TaW5 [Cmmm, no. 65] / r²SCAN / Bader volume averaged over Ta sites 13.9 Å3 / Bader volume averaged over W sites 16.6 Å3
NaY2RuO6 [P21/c] / r²SCAN / Bader volume averaged over Na sites 7.0 Å3 / Bader volume averaged over Y sites 12.5 Å3 / Bader volume averaged over Ru sites 9.6 Å3 / Bader volume averaged over O sites 13.3 Å3
Rh2Ga [I4/mmm] / r²SCAN / Bader volume averaged over Rh sites 15.4 Å3 / Bader volume averaged over Ga sites 10.3 Å3
Hf3NiRhPdAl3 [P-6, no. 174] / r²SCAN / Bader volume averaged over Hf sites 14.0 Å3 / Bader volume averaged over Ni sites 24.4 Å3 / Bader volume averaged over Rh sites 25.4 Å3 / Bader volume averaged over Pd sites 25.2 Å3 / Bader volume averaged over Al sites 10.5 Å3
C9H13N5S2 [P-1, no. 2] / r2SCAN+rVV10 / Bader volume averaged over C sites 8.7 Å3 / Bader volume averaged over H sites 5.3 Å3 / Bader volume averaged over N sites 12.8 Å3 / Bader volume averaged over S sites 30.7 Å3
TlBaCrCl6 [P-31c, no. 163] / r2SCAN+U+rVV10 / Bader volume averaged over Tl sites 32.5 Å3 / Bader volume averaged over Ba sites 29.2 Å3 / Bader volume averaged over Cr sites 9.2 Å3 / Bader volume averaged over Cl sites 32.1 Å3
C16H20Cl2CuN8O6 [P-1] / r2SCAN+rVV10 / Bader volume averaged over Cu sites 9.9 Å3 / Bader volume averaged over C sites 7.5 Å3 / Bader volume averaged over O sites 17.6 Å3 / Bader volume averaged over N sites 11.9 Å3 / Bader volume averaged over H sites 4.7 Å3 / Bader volume averaged over Cl sites 29.7 Å3
MgHf2O5 [Cmcm, no. 63] / r²SCAN / Bader volume averaged over Mg sites 5.0 Å3 / Bader volume averaged over Hf sites 10.3 Å3 / Bader volume averaged over O sites 16.0 Å3
RbSrTiCl6 [Cc] / r2SCAN+U+rVV10 / Bader volume averaged over Rb sites 25.9 Å3 / Bader volume averaged over Sr sites 20.5 Å3 / Bader volume averaged over Ti sites 9.4 Å3 / Bader volume averaged over Cl sites 30.2 Å3
K2AgCl3F [Immm, no. 71] / r2SCAN+rVV10 / Bader volume averaged over K sites 21.0 Å3 / Bader volume averaged over Ag sites 15.0 Å3 / Bader volume averaged over Cl sites 32.2 Å3 / Bader volume averaged over F sites 15.6 Å3
SrPtCuIn5 [Imm2] / r²SCAN / Bader volume averaged over Sr sites 21.1 Å3 / Bader volume averaged over Pt sites 27.0 Å3 / Bader volume averaged over Cu sites 19.1 Å3 / Bader volume averaged over In sites 23.8 Å3
C11H18N6 [P-1] / r2SCAN+rVV10 / Bader volume averaged over C sites 7.2 Å3 / Bader volume averaged over H sites 6.4 Å3 / Bader volume averaged over N sites 13.1 Å3
Y5RuSi2 [Pbam] / r²SCAN / Bader volume averaged over Y sites 17.7 Å3 / Bader volume averaged over Ru sites 36.9 Å3 / Bader volume averaged over Si sites 35.8 Å3
Ba3AuSn3 [C2/m, no. 12] / r²SCAN / Bader volume averaged over Ba sites 31.1 Å3 / Bader volume averaged over Au sites 34.1 Å3 / Bader volume averaged over Sn sites 41.9 Å3
Na5CrBr8 [Cmmm, no. 65] / r2SCAN+U+rVV10 / Bader volume averaged over Na sites 9.4 Å3 / Bader volume averaged over Cr sites 10.3 Å3 / Bader volume averaged over Br sites 40.5 Å3
BaZn2In9 [P6/mmm, no. 191] / r²SCAN / Bader volume averaged over Ba sites 32.7 Å3 / Bader volume averaged over Zn sites 17.3 Å3 / Bader volume averaged over In sites 28.3 Å3
NaAgCl3 [R-3c] / r²SCAN / Bader volume averaged over Na sites 11.1 Å3 / Bader volume averaged over Ag sites 15.8 Å3 / Bader volume averaged over Cl sites 30.4 Å3
Na3Li2IO6 [C2/m, no. 12] / r²SCAN / Bader volume averaged over Na sites 8.0 Å3 / Bader volume averaged over Li sites 3.5 Å3 / Bader volume averaged over I sites 8.5 Å3 / Bader volume averaged over O sites 16.7 Å3
Ga13Al3 [P1, no. 1] / r²SCAN / Bader volume averaged over Ga sites 18.8 Å3 / Bader volume averaged over Al sites 13.5 Å3
KNaPuBr6 [P-31c] / r2SCAN+U / Bader volume averaged over K sites 23.2 Å3 / Bader volume averaged over Na sites 9.8 Å3 / Bader volume averaged over Pu sites 19.3 Å3 / Bader volume averaged over Br sites 44.7 Å3
HfTiCAs [P-3m1, no. 164] / r²SCAN / Bader volume averaged over Hf sites 12.4 Å3 / Bader volume averaged over Ti sites 9.2 Å3 / Bader volume averaged over C sites 14.6 Å3 / Bader volume averaged over As sites 22.2 Å3
Y8Ge5Bi [I-4, no. 82] / r²SCAN / Bader volume averaged over Y sites 17.4 Å3 / Bader volume averaged over Ge sites 35.5 Å3 / Bader volume averaged over Bi sites 40.8 Å3
LiBH4·H2O [P2_1/c, no. 14] / r2SCAN+rVV10 / Bader volume averaged over Li sites 3.3 Å3 / Bader volume averaged over H sites 8.2 Å3 / Bader volume averaged over B sites 3.8 Å3 / Bader volume averaged over O sites 18.8 Å3
LiTlSrF6 [P312, no. 149] / r²SCAN / Bader volume averaged over Li sites 3.0 Å3 / Bader volume averaged over Tl sites 15.0 Å3 / Bader volume averaged over Sr sites 17.8 Å3 / Bader volume averaged over F sites 16.6 Å3